First-principles data

Q: What does ωB97M-V//ωB97X-D3(BJ) give for the gas-phase dissociative ionization e⁻ + Ta(NtBu)H3 → Ta(NtBu)H2 + H⁺ + 2 e⁻ (remark: not checked against measurements)?
A: The thermochemical reaction threshold ΔE(0 K) is 16.87 eV.

Q: What does DFT (LDA) give for Hf0.5Zr0.5O2 + 6.25 at.% Cr (cation basis), orthorhombic Pbca, antipolar, with 1.56% of O sites empty to balance the dopant charge (σ = 0, single SQS configuration, Hf15Zr15Cr2O63) (remark: not checked against measurements)?
A: The relative energy with respect to the ferroelectric Pca2_1 phase is -8.4 meV per formula unit.

Task: estimate the DD-PBE0 on HSE06 geometries result for C on Si's site next to interstitial N in diamond cubic Si (space group Fd-3m) (charge 0, spin 1/2, about C1 symmetry, nucleus: Si with 4 Si at 2.35 to 2.37 Å, 5.09 Å from the atom with the most spin) (remark: the isotropic part lacks core polarization).
Answer: A_iso(²⁹Si) -35.1 MHz and anisotropic part b of the silicon-29 hyperfine interaction (where A∥ = a + 2b) -1.87 MHz

Task: estimate the DFT (r2SCAN) result for a Co substitutional on La (CoLa) in A-La2O3 (most stable geometry for each charge state) (remark: not checked against measurements).
Answer: relaxation volume in charge state 0 -3.5 Å^3

Task: estimate the PBEsol + Landauer transport result for interstitial O at the Σ9 (221)[1-10] symmetric tilt grain boundary in fluorite CoSi2 (segregant areal density 0.79 nm^-2) (remark: the same calculation in r2SCAN missed its lab check on pure metals' clean boundaries; may not be converged).
Answer: additional specific resistance due to the solute -0.11 fΩ m², resistance-area product 1.79 fΩ m², average reflection probability R 59.5 % and area-normalized Landauer conductance 0.3323 ×10¹⁵ S/m²

Q: What does r²SCAN molecular dynamics give for one impact of a neutral 14.3 eV Xe atom on clean Pt(111) (approach at 45° from perpendicular, extrapolated incoming path passing two first-layer Pt atoms at 1.63 and 1.95 Å, target temperature 0 K, depth increasing inward from the highest host atom) (remark: one trajectory, not a mean)?
A: The ΔPE at 296.7 fs is 3.13 eV.

Q: What does HSE06-D3//r²SCAN+rVV10 give for AlMe3 adsorbed on hydroxylated monoclinic HfO2(001), with 7.6 bridging OH per nm² (coverage 0.95 per nm², intact) (remark: not checked against measurements; counts from the monomer, though the vapour can be largely dimers)?
A: The Ead (negative values indicate attraction to the surface) is -1.90 eV.

Task: estimate the ωB97M-V//ωB97X-D3(BJ) result for the gas-phase dissociative electron attachment e⁻ + InMe(CF3) → In(CF3) + CH3⁻ (remark: not checked against measurements).
Answer: thermochemical reaction threshold ΔE(0 K) 0.92 eV

Task: estimate the r²SCAN+rVV10 result for a full inhibitor layer of methanesulfonic acid (bound by MeSO3H → CH3SO3* + ½ H2) on bare Mo(110) (1.54 nm² cell, 5.9 molecules per nm²).
Answer: maximum pinhole diameter after loss of the most weakly bound molecule 1.2 Å, fractional coverage based on van der Waals radii 0.99, diameter of the widest gap between adsorbed molecules 0.4 Å and mean height of the topmost atoms of the molecules above the surface 5.0 Å

Q: What does r²SCAN with half a core hole give for an O atom (neighbours Ga at 2.03 Å (which has 5 O), In at 2.03 Å (4 O), In at 2.14 Å (5 O), In at 2.39 Å (7 O); 2.75 Å from the defect) at an O vacancy (charge +2; the missing O was bonded to 3 In and 1 Zn; nearest metals In at 2.4 Å, Zn at 2.5 Å, In at 2.6 Å, In at 2.6 Å and In at 3.4 Å) in a-InGaZnO (In:Ga:Zn = 2:1:1) (1 eV broadening, energies calibrated against the measured ZnO peak) (remark: such values missed their lab check; a learned potential made the glass)?
A: The leading-edge position of the O K-edge XAS at σ_abs = 0.25 Mb is 531.02 eV, the center of gravity of the O K-edge absorption from 528 to 548 eV is 538.93 eV, the oxygen K-edge absorption peak energy (1st of 4 peaks) is 532.5 eV, the absorption peak position E_peak at the O K edge (peak 2 of 4) is 535.0 eV, the photon energy at the 3rd of 4 O K-edge absorption maxima is 540.3 eV and the O K-edge XAS peak position (4th of 4 peaks) is 547.5 eV.

Q: What does r²SCAN+rVV10 give for an O atom (in C6H20Hf2N3O3; bonded to 2 Hf) of the adsorbed product of the step Hf-O-H* + Hf(NMe2)4 → Hf-O-Hf(NMe2)3* + HNMe2 (earlier: HfCl4 binds at O-H and loses Cl as HCl, then H2O replaces the grafted group's Cl with OH, releasing HCl (three times)) on α-cristobalite SiO2(101) with 4.9 Q³ silanols/nm² (coverage 0.61 × 10¹⁴ cm⁻²) (remark: the product may have lower forms)?
A: The minimum O–Hf bond length is 1.92 Å, the maximum bond distance r_max(O–Hf) is 2.01 Å and the height above the topmost non-hydrogen atom of the adsorbate-free surface is 1.9 Å.

Q: What does dielectric-dependent range-separated hybrid r²SCAN give for an adatom of C on free-standing monolayer 2H-WS2 (remark: the same atoms are lower as another defect; such values missed their lab check)?
A: The acceptor level (0/-1) above Ev is 2.61 eV, the acceptor level (0/-1) below Ec is 0.32 eV and the Fermi-level position of the 0/-1 charge-state transition, with the vacuum level as zero is -3.82 eV.

Q: What does DFT (r2SCAN) give for an isolated 0.42 nm thick (110) slab of TiAl (space group No. 123) (indices of the four-atom cell, 3 atomic layers, both faces Al-terminated, 300 K, current along [1-10]) (remark: not checked against measurements)?
A: The ballistic conductance per unit width is 3.88 G₀/nm, the Sharvin conductance per unit cross section GSh/A is 0.713 ×10¹⁵ S/m², the per-area ballistic conductance ratio (G/A)/(G/A)_bulk is 0.848 and the conductivity relative to bulk at the same constant relaxation time is 0.996.

Q: What does ωB97M-V/SMD//B3LYP-D4 give for the first transition state in the aqueous oxidation of the Ge-Si bond of Ge(SiH3)(OH)2-SiH3 (a cluster model of SiGe) by H2O2 (3 further explicit waters, etchant at 1 mol/L, multistep oxidation; at this point: Si-O forms and 2 H transfers)?
A: The Ge–Si(leaving group) Wiberg bond index is 0.88, the IAO partial charge of the central Ge is 0.76 e and the IAO charge on the leaving Si is 0.58 e.

Q: What does optB88-vdW on rev-vdW-DF2 geometries give for an ordered monolayer of the sulfonic acid C12H26O3S (R-SO3H → RSO3* + ½ H2, R = dodecyl) on bare TiN(100) (remark: not checked against measurements; a small difference, which magnifies errors)?
A: The reaction energy per additional molecule as coverage goes from 3.20 to 3.74 nm⁻² (negative if favourable) is -3.5 eV and the reaction energy per additional molecule as coverage goes from 3.74 to 4.48 nm⁻² (negative if favourable) is -4.6 eV.

Task: estimate the ωB97X-D3(BJ) result for the gas-phase reaction H2O + Si(O)(OSiH3)2 → Si(OH)2(OSiH3)2 (second reactant: a molecular model of a silanone, which is an Si=O; surface modeled: silica).
Answer: H–O bond distance (reacting bond, first reactant) 0.96 Å and H–O Mayer bond order in the first reactant (reacting bond) 1.00